Simulation summary

With PBEsol, we obtain for ZrTiZnGa (100) in I-4m2 (film thickness 4.1 Å) a surface energy of 1.77 J/m². With HSE06, we obtain for Sc3As2S (010) in Immm (film thickness 10.7 Å) (remark: doubtful: it includes the strain energy of another functional's geometry) a surface energy of 0.65 J/m². Calculations on ordered Hg0.5Zn0.5S (010) in Cm (film thickness 5.9 Å) with MACE-MPA-0 (machine-learned potential) yield a surface energy of 0.28 J/m². With SevenNet-l3i5 (machine-learned potential), we obtain for the (11-20) surface of Eu (europium) in P63/mmc (film thickness 11.4 Å) a surface energy of 0.23 J/m². With HSE06, we obtain for Sr2Ca (110) in I4/mmm (film thickness 14.5 Å) (remark: doubtful: it includes the strain energy of another functional's geometry) a surface energy of 0.36 J/m². With PBEsol, we obtain for SrHfPt (100) in P4/nmm (film thickness 4.7 Å) a surface energy of 1.02 J/m². Calculations on MnSe2O5 (001) in C2/c (film thickness 12.7 Å) with r2SCAN yield a surface energy of 0.24 J/m². Calculations on GaGeSb (10-11) in R-3m (film thickness 14.5 Å) with r2SCAN+D3(BJ)+SOC (remark: doubtful: it includes the strain energy of another functional's geometry) yield a surface energy of 0.80 J/m². With HISS, we obtain for the (001) surface of UB12 (uranium dodecaboride) in Fm-3m (film thickness 7.4 Å) (remark: doubtful: it includes the strain energy of another functional's geometry) a surface energy of 4.49 J/m². Calculations on LaNi3Si2 (10-10) in P63/mmc (film thickness 10.2 Å) with PBEsol yield a surface energy of 2.06 J/m². With PET-MAD-S 1.6 (machine-learned potential), we obtain for ordered Mg0.8Zn0.2In (101) in P4/mmm (film thickness 12.6 Å) a surface energy of 0.61 J/m². Calculations on CsCl-type uranium arsenide (110) (film thickness 12.2 Å) with r2SCAN+SOC (remark: doubtful: it includes the strain energy of another functional's geometry) yield a surface energy of 0.90 J/m². With r2SCAN, we obtain for Mg4RhNi (100) in I422 (film thickness 9.3 Å) a surface energy of 1.47 J/m². With PBEsol, we obtain for Ca3Pd4Sn2 (010) in C2/m (film thickness 6.8 Å) a surface energy of 1.10 J/m². Calculations on Ta8Ru (110) in I4/mmm (film thickness 13.8 Å) with MS-B86bl (remark: doubtful: it includes the strain energy of another functional's geometry) yield a surface energy of 2.67 J/m². With r2SCAN, we obtain for PdAu2In6 (001) in Immm (film thickness 13.7 Å) a surface energy of 0.73 J/m². With HISS, we obtain for TaPt4 (101) in I4/m (film thickness 13.3 Å) (remark: doubtful: it includes the strain energy of another functional's geometry) a surface energy of 2.36 J/m². Calculations on MoNi5 (100) in Cmmm (film thickness 7.1 Å) with EAM (force field) yield a surface energy of 1.84 J/m². With MACE-MPA-0+D3(BJ) (machine-learned potential), we obtain for MgZn2Te3 (100) in I-4m2 (film thickness 6.5 Å) a surface energy of 0.43 J/m². With PBEsol, we obtain for ordered In0.5Ga0.5P (11-20) in P3m1 (film thickness 8.0 Å) a surface energy of 0.61 J/m². Calculations on Ti3Cu (110) in P4/mmm (film thickness 4.0 Å) with PBEsol yield a surface energy of 1.91 J/m². With r2SCAN, we obtain for VMoRu (100) in P4/nmm (film thickness 7.5 Å) a surface energy of 3.07 J/m². Calculations on the (11-20) surface of ScAuGa in P63/mmc (6.6 Å film) with PBEsol yield a surface energy of 1.64 J/m². Calculations on Sr2CuO2ClI (100) in I4mm (film thickness 7.9 Å) with PBEsol yield a surface energy of 0.70 J/m². Calculations on La6BiSe5 (010) in C2/m (film thickness 13.0 Å) with PET-OMAD-S (machine-learned potential) yield a surface energy of 0.72 J/m². With rSCAN, we obtain for Ca2CdO3 (10-10) in P-3m1 (film thickness 5.9 Å) (remark: doubtful: it includes the strain energy of another functional's geometry) a surface energy of 1.65 J/m². With WC, we obtain for HfMoSi4 (110) in P4/mmm (film thickness 9.1 Å) (remark: doubtful: it includes the strain energy of another functional's geometry) a surface energy of 1.96 J/m². With HSE06, we obtain for the (010) surface of Cs2Cu2SSe in Amm2 (8.0 Å film) a surface energy of 0.28 J/m². Calculations on the (110) surface of InTeS in Cmcm (11.3 Å film) with PBEsol yield a surface energy of 0.49 J/m². Calculations on Cu2SiS3 (100) in Cmc21 (film thickness 10.8 Å) with HSEsol (remark: doubtful: it includes the strain energy of another functional's geometry) yield a surface energy of 0.24 J/m². Calculations on NbMoRuC (11-20) in P-6m2 (film thickness 6.0 Å) with vdW-DF3-opt1 (remark: doubtful: it includes the strain energy of another functional's geometry) yield a surface energy of 2.93 J/m². With r2SCAN+SOC, we obtain for Cu2PSe4 (101) in I-42m (film thickness 14.5 Å) (remark: doubtful: it includes the strain energy of another functional's geometry) a surface energy of 0.27 J/m².